Experiment gives BiLu2O2 (I4/mmm) a band gap of 0 eV (ThCr2Si2 type, a metal, no gap). Within HSE06, BiLu2O2 in I4/mmm is found to have a theoretical energy band gap of 0.00 eV.

Within r2SCAN+U, MoSbO4 in I41md is found to have a theoretical energy band gap of 0.20 eV.